Relaxed structures from a DFT study of the aqueous cleavage of the Sn-O bond of Sn(OH)2F-OSn(OH)3 (a cluster model of SnO2) by HF with H3O⁺; 3 further explicit waters, its parts already together

They can include metastable forms and fragments. Learned potentials proposed many of the starting structures.

An intermediate (2 F, 15 H, 10 O and 2 Sn atoms, charge +1, singlet), relaxed in B3LYP-D4 in a continuum of water:
29
pbc="F F F"
O 1.564 -1.567 0.296
Sn 1.473 0.393 0.769
O 2.907 0.282 2.158
O -0.183 0.165 2.11
O -0.177 0.231 -0.904
Sn -2.046 -1.249 -0.882
O -1.183 -1.927 -2.547
O -2.332 -0.442 0.953
F -3.122 0.175 -1.78
F -3.537 -2.557 -0.751
O 2.731 0.718 -1.021
O -0.861 2.629 -1.118
O -0.731 -2.636 0.122
O 1.153 2.373 0.622
H 2.203 -2.033 0.863
H 3.159 1.16 2.487
H -0.032 -0.481 2.822
H -1.536 -1.468 -3.326
H 1.017 2.755 1.505
H 3.209 1.566 -1.06
H 0.228 -2.272 0.234
H -1.096 -0.074 1.664
H 3.377 0.017 -1.223
H -0.189 2.83 -0.417
H -2.96 0.299 0.935
H 0.282 -0.009 -1.734
H -0.551 1.207 -1.065
H -1.038 -2.894 1.009
H -1.728 2.812 -0.721

The reactants' complex (2 F, 15 H, 10 O and 2 Sn atoms, charge +1, singlet), relaxed in B3LYP-D4 in a continuum of water:
29
pbc="F F F"
O -0.633 -0.49 3.077
Sn 0.66 0.472 1.57
O 1.739 0.97 3.166
O -0.691 2.091 1.598
O -0.764 -0.364 0.296
Sn -0.703 -1.122 -1.686
O 0.86 0.308 -2.159
O -0.7 -1.563 -3.638
F -2.255 -2.272 -1.188
F -1.782 2.49 -0.482
O 1.573 -1.472 1.313
O -2.069 0.534 -1.978
O 0.724 -2.358 -0.925
O 1.718 1.272 0.03
H -1.041 -1.335 2.813
H 2.477 1.55 2.918
H -1.191 2.298 0.635
H 0.577 1.019 -2.759
H 1.265 0.755 -1.322
H 1.323 -1.89 0.399
H 1.388 -2.62 -1.583
H -1.394 -2.207 -3.85
H 2.542 -1.486 1.395
H -0.327 2.921 1.95
H -2.129 0.85 -2.896
H -1.675 -0.202 0.595
H -1.937 1.359 -1.366
H -0.229 -0.636 3.951
H 2.674 1.128 0.129
